Calculated properties

## SiF3N(CH3)2 adsorbed on Si-terminated Mo5Si3(110)
detailed balance with unit sticking on optB88-vdW//rev-vdW-DF2 results
remark: the same calculation in rev-vdW-DF2 missed its lab check on binding energies
log10 of the desorption rate constant in s⁻¹ (200 °C): 10.8
log10 of the desorption rate constant in s⁻¹ (300 °C): 11.7
log10 of the desorption rate constant in s⁻¹ (400 °C): 12.3

## TiAl in P4/mmm, free-standing 1.83 nm thick (110) film, indices of the four-atom cell, 13 atomic layers, both faces Al-terminated
RPBE on rescaled r2SCAN geometries results
remark: not checked against measurements
excess energy over the bulk crystal (0 K, surplus atoms referred to Al metal): 0.129 eV/atom
excess energy per nominal surface area (0 K, surplus atoms referred to Al metal): 1.15 J/m²